Simulation summary

[DFT-r2SCAN] Zr₆TaHfSi₈ (space group Pm, monoclinic): electronic DOS in a window of about ±0.4 eV centered on the Fermi energy = 0.295 states/eV per atom
[vdW-DF-cx] Co₄MoNb (space group F4̄3m, cubic), point defect Ta_Nb, 1 in 4: electronic DOS in a window of about ±0.4 eV centered on the Fermi energy = 1.645 states/eV per atom
[DFT-PBEsol] layered LiTiO2 (space group R-3m): electronic DOS in a window of about ±0.4 eV centered on the Fermi energy = 0.401 states/eV per atom
[GFN1-xTB (tight binding)] WNbS₂Se₂ (space group P6̄m2, hexagonal) (remark: doubtful: it relaxed to a cell whose proportions differ from the given one's by over 8%): electronic DOS in a window of about ±0.4 eV centered on the Fermi energy = 0.576 states/eV per atom
[DFT (LDA)] Hf₈C₅ (space group R3̄m, rhombohedral): electronic DOS in a window of about ±0.4 eV centered on the Fermi energy = 0.412 states/eV per atom
[DFT (LDA)] CdPbTe₂ (space group R3̄m, rhombohedral) (remark: doubtful): electronic DOS in a window of about ±0.4 eV centered on the Fermi energy = 0.188 states/eV per atom
[DFT-PBE] TiHfGeSi₃ (space group C2, monoclinic): electronic DOS in a window of about ±0.4 eV centered on the Fermi energy = 0.343 states/eV per atom
[DFT-PBE] monoclinic barium bismuthate (space group C2/m, monoclinic), point defect N_O (3-fold site), 16.7% N: electronic DOS in a window of about ±0.4 eV centered on the Fermi energy = 0.194 states/eV per atom
[DFT-r2SCAN] RuTe2 (space group Pa-3), neutral Ru vacancy, 24-atom cell: electronic DOS in a window of about ±0.4 eV centered on the Fermi energy = 0.386 states/eV per atom
[DFT-PBE] PtIrGeSi (space group Pmc2₁, orthorhombic), neutral point defect Nᵢ, 32-atom cell: electronic DOS in a window of about ±0.4 eV centered on the Fermi energy = 0.203 states/eV per atom
[WC] MoHfCO (space group P3m1, trigonal): electronic DOS in a window of about ±0.4 eV centered on the Fermi energy = 0.429 states/eV per atom
[DFT-PBEsol] NbTaCN (space group P3m1, trigonal), point defect O_N, 1 in 9: electronic DOS in a window of about ±0.4 eV centered on the Fermi energy = 0.462 states/eV per atom
[vdW-DF] ThCr2Si2-type Zn₂BaAs₂, point defect P_As, 1 in 10: electronic DOS in a window of about ±0.4 eV centered on the Fermi energy = 0.039 states/eV per atom
[optB88-vdW] MoNbS₂Se₂ (space group P6̄m2, hexagonal), neutral point defect V_Se, 24-atom cell (remark: doubtful): electronic DOS in a window of about ±0.4 eV centered on the Fermi energy = 0.473 states/eV per atom
[DFT-PBEsol] nickel monoaluminide (NiAl) (space group R3̄m, rhombohedral): electronic DOS in a window of about ±0.4 eV centered on the Fermi energy = 0.511 states/eV per atom
[RPBE] Zr₅C₂N₃ (space group R3̄m, rhombohedral), point defect Hf_Zr (site 3 of 3), 20% Hf: electronic DOS in a window of about ±0.4 eV centered on the Fermi energy = 0.251 states/eV per atom
[DFT-r2SCAN] V2H (space group I41/amd), neutral C interstitial, 24-atom cell: electronic DOS in a window of about ±0.4 eV centered on the Fermi energy = 0.525 states/eV per atom
[optB88-vdW] Ag₃CdMg₂ (space group P3̄m1, trigonal): electronic DOS in a window of about ±0.4 eV centered on the Fermi energy = 0.273 states/eV per atom
[GFN1-xTB (tight binding)] SnSi₃Ge₄ (space group P3m1, trigonal), neutral point defect V_Ge (site 4 of 4), 32-atom cell: electronic DOS in a window of about ±0.4 eV centered on the Fermi energy = 0.228 states/eV per atom
[RPBE] PdPtSi₂ (space group Pmn2₁, orthorhombic), point defect Ga_Si (site 2 of 2), 25% Ga: electronic DOS in a window of about ±0.4 eV centered on the Fermi energy = 0.232 states/eV per atom
[DFT-PBEsol] Al₅Co (space group P2/m, monoclinic), neutral point defect V_Al (next to 8 Al and 4 Co), 36-atom cell: electronic DOS in a window of about ±0.4 eV centered on the Fermi energy = 0.438 states/eV per atom
[DFT-PBE] Zr₃CN (space group R3c, rhombohedral), point defect F_C, 1 in 6: electronic DOS in a window of about ±0.4 eV centered on the Fermi energy = 0.569 states/eV per atom
[DFT-PBE] TaNbW12 (space group Cmmm) (remark: doubtful: the average over energy may be far from the value at the Fermi level itself, and can even change the other way): electronic DOS in a window of about ±0.4 eV centered on the Fermi energy = 0.459 states/eV per atom
[r²SCAN+rVV10] shandite Sn₂Rh₃S₂, point defect Fe_Rh, 16.7% Fe (remark: doubtful): electronic DOS in a window of about ±0.4 eV centered on the Fermi energy = 0.369 states/eV per atom
[vdW-DF-C09] CoTiSi (space group P31m, trigonal), neutral point defect V_Si (next to 6 Co and 3 Ti), 27-atom cell: electronic DOS in a window of about ±0.4 eV centered on the Fermi energy = 0.783 states/eV per atom
[DFT-PBEsol] WGe₂SiO₈ (space group Cmm2, orthorhombic), neutral point defect V_O (site 2 of 4), 24-atom cell: electronic DOS in a window of about ±0.4 eV centered on the Fermi energy = 0.182 states/eV per atom
[BLYP] niobium monocarbide (NbC) (space group I4/mmm, tetragonal), point defect N_C, under +1.6% of biaxial strain in the (001) plane, 1 in 16: electronic DOS in a window of about ±0.4 eV centered on the Fermi energy = 0.385 states/eV per atom
[r²SCAN+D3(BJ)] TaMoS3Se (space group P3m1): electronic DOS in a window of about ±0.4 eV centered on the Fermi energy = 0.360 states/eV per atom
[DFT-PBE] WC-type tungsten mononitride, point defect Sb_W, 25% Sb: electronic DOS in a window of about ±0.4 eV centered on the Fermi energy = 0.373 states/eV per atom
[DFT-PBE] CSi₇ (space group Amm2, orthorhombic), neutral point defect Si_C, 32-atom cell: electronic DOS in a window of about ±0.4 eV centered on the Fermi energy = 0.085 states/eV per atom
[DFT-PBE] Fe2Co3Ni3 (space group Fmmm): electronic DOS in a window of about ±0.4 eV centered on the Fermi energy = 0.884 states/eV per atom, spin polarization P close to the Fermi level = -45.43 %, maximum local spin moment = 2.657 Bohr magnetons
[DFT-r2SCAN] Pt₆CoHf (space group P4/mmm, tetragonal): electronic DOS in a window of about ±0.4 eV centered on the Fermi energy = 0.638 states/eV per atom, maximum local spin moment = 2.380 Bohr magnetons